Calculated properties

InGaZnO₄ with an amorphous structure, Ga atom (bonded to 4 O at 1.82 to 1.87 Å), quenched structure 8, no defects; r2SCAN with semicore states (remark: such values missed their lab check; a learned potential made the glass); quadrupole coupling C_Q of ⁷¹Ga 14.7 MHz